First-principles data

LaReO4(CO3) in P21/c | r²SCAN+rVV10 | bulk elastic modulus 41 GPa
LuP2O2N3 in P21/c | HSEsol | cell volume per atom 10.9 Å^3/atom